{"formula": "Ti3V2O9", "sg": "#15", "xc": "Boltzmann equation in r²SCAN+U", "wave-like tunneling fraction of the lattice thermal conductivity at 300 K from the Boltzmann transport equation with r2SCAN+U [%]": 14.56, "mean fractional linewidth ⟨Γ/ω⟩ at T = 300 K from the r2SCAN+U phonon Boltzmann equation [%]": 2.43}
{"formula": "Cu2ZnO4", "sg": "#141", "xc": "Boltzmann equation in r²SCAN+U", "wave-like tunneling fraction of the lattice thermal conductivity at 300 K from the Boltzmann transport equation with r2SCAN+U [%]": 2.11, "κ_lat anisotropy ratio (max/min) at 300 K from BTE calculations using r2SCAN with a Hubbard U correction": 4.60, "r2SCAN+U BTE phonon thermal conductivity κph in the direction of poorest heat conduction at 300 K [W/m-K]": 7.15, "mean fractional linewidth ⟨Γ/ω⟩ at T = 300 K from the r2SCAN+U phonon Boltzmann equation [%]": 1.18, "average lattice thermal conductivity at 300 K from the Boltzmann transport equation with r2SCAN+U [W/m-K]": 24.32}
{"formula": "infinite-layer CaCuO2", "xc": "Boltzmann equation in r²SCAN+U", "wave-like tunneling fraction of the lattice thermal conductivity at 300 K from the Boltzmann transport equation with r2SCAN+U [%]": 4.00, "mean fractional linewidth ⟨Γ/ω⟩ at T = 300 K from the r2SCAN+U phonon Boltzmann equation [%]": 3.10}
{"formula": "Sr3Cu2O5", "sg": "#71", "xc": "Boltzmann equation in r²SCAN+U", "wave-like tunneling fraction of the lattice thermal conductivity at 300 K from the Boltzmann transport equation with r2SCAN+U [%]": 5.53, "r2SCAN+U average phonon linewidth-to-frequency ratio at 300 K [%]": 2.3}
{"formula": "V2SiO4", "sg": "#51", "xc": "Boltzmann equation in r²SCAN+U", "wave-like tunneling fraction of the lattice thermal conductivity at 300 K from the Boltzmann transport equation with r2SCAN+U [%]": 2.45, "mean fractional linewidth ⟨Γ/ω⟩ at T = 300 K from the r2SCAN+U phonon Boltzmann equation [%]": 0.64}
{"formula": "Ni3O4", "sg": "#65", "xc": "Boltzmann equation in r²SCAN+U", "wave-like tunneling fraction of the lattice thermal conductivity at 300 K from the Boltzmann transport equation with r2SCAN+U [%]": 1.06, "r2SCAN+U average phonon linewidth-to-frequency ratio at 300 K [%]": 1.1}
{"formula": "NiMnO3", "sg": "#161", "xc": "Boltzmann equation in r²SCAN+U", "wave-like tunneling fraction of the lattice thermal conductivity at 300 K from the Boltzmann transport equation with r2SCAN+U [%]": 1.00, "mean fractional linewidth ⟨Γ/ω⟩ at T = 300 K from the r2SCAN+U phonon Boltzmann equation [%]": 0.80}
{"formula": "HfV3O8", "sg": "#7", "xc": "Boltzmann equation in r²SCAN+U", "wave-like tunneling fraction of the lattice thermal conductivity at 300 K from the Boltzmann transport equation with r2SCAN+U [%]": 30.00, "r2SCAN+U average phonon linewidth-to-frequency ratio at 300 K [%]": 3.4}
{"formula": "Ba3CdCo2O6", "sg": "#62", "xc": "Boltzmann equation in r²SCAN+U", "wave-like tunneling fraction of the lattice thermal conductivity at 300 K from the Boltzmann transport equation with r2SCAN+U [%]": 28.00, "mean fractional linewidth ⟨Γ/ω⟩ at T = 300 K from the r2SCAN+U phonon Boltzmann equation [%]": 5.40}
{"formula": "MgNi2O3", "sg": "#71", "xc": "Boltzmann equation in r²SCAN+U", "wave-like tunneling fraction of the lattice thermal conductivity at 300 K from the Boltzmann transport equation with r2SCAN+U [%]": 0.94, "r2SCAN+U average phonon linewidth-to-frequency ratio at 300 K [%]": 1.1}
{"formula": "CuNbO3F", "sg": "#2", "xc": "Boltzmann equation in r²SCAN+U", "wave-like tunneling fraction of the lattice thermal conductivity at 300 K from the Boltzmann transport equation with r2SCAN+U [%]": 6.48, "mean fractional linewidth ⟨Γ/ω⟩ at T = 300 K from the r2SCAN+U phonon Boltzmann equation [%]": 2.16}
{"formula": "RbCrTiV2O8", "sg": "#2", "xc": "Boltzmann equation in r²SCAN+U", "wave-like tunneling fraction of the lattice thermal conductivity at 300 K from the Boltzmann transport equation with r2SCAN+U [%]": 14.78, "r2SCAN+U average phonon linewidth-to-frequency ratio at 300 K [%]": 2.8}
{"formula": "ZrWO4", "sg": "#141", "xc": "Boltzmann equation in r²SCAN+U", "wave-like tunneling fraction of the lattice thermal conductivity at 300 K from the Boltzmann transport equation with r2SCAN+U [%]": 7.70, "r2SCAN+U average phonon linewidth-to-frequency ratio at 300 K [%]": 2.4}
{"formula": "LuTiO3 perovskite", "xc": "Boltzmann equation in r²SCAN+U", "wave-like tunneling fraction of the lattice thermal conductivity at 300 K from the Boltzmann transport equation with r2SCAN+U [%]": 11.09, "mean fractional linewidth ⟨Γ/ω⟩ at T = 300 K from the r2SCAN+U phonon Boltzmann equation [%]": 2.52}
{"formula": "CuTiO3 (copper(II) titanate)", "sg": "#2", "xc": "Boltzmann equation in r²SCAN+U", "wave-like tunneling fraction of the lattice thermal conductivity at 300 K from the Boltzmann transport equation with r2SCAN+U [%]": 6.55, "mean fractional linewidth ⟨Γ/ω⟩ at T = 300 K from the r2SCAN+U phonon Boltzmann equation [%]": 2.55}
{"formula": "Cs7Cu7O12(O2)2", "sg": "Cmcm", "xc": "Boltzmann equation in r²SCAN+U", "wave-like tunneling fraction of the lattice thermal conductivity at 300 K from the Boltzmann transport equation with r2SCAN+U [%]": 44.62, "mean fractional linewidth ⟨Γ/ω⟩ at T = 300 K from the r2SCAN+U phonon Boltzmann equation [%]": 6.44, "average κ_lat (r2SCAN+U, 300 K) [W/m-K]": 0.54}
{"formula": "O1-CoO2", "sg": "P-3m1", "xc": "Boltzmann equation in r²SCAN+U+rVV10", "wave-like tunneling fraction of the lattice thermal conductivity at 300 K from the Boltzmann transport equation with r2SCAN+U [%]": 0.00, "mean fractional linewidth ⟨Γ/ω⟩ at T = 300 K from the r2SCAN+U phonon Boltzmann equation [%]": 0.30}
{"formula": "monoclinic copper monoxide", "xc": "Boltzmann equation in r²SCAN+U", "wave-like tunneling fraction of the lattice thermal conductivity at 300 K from the Boltzmann transport equation with r2SCAN+U [%]": 0.39, "mean fractional linewidth ⟨Γ/ω⟩ at T = 300 K from the r2SCAN+U phonon Boltzmann equation [%]": 0.87}
{"formula": "BiMnGaO5", "sg": "#2", "xc": "Boltzmann equation in r²SCAN+U", "wave-like tunneling fraction of the lattice thermal conductivity at 300 K from the Boltzmann transport equation with r2SCAN+U [%]": 11.67, "r2SCAN+U average phonon linewidth-to-frequency ratio at 300 K [%]": 2.6}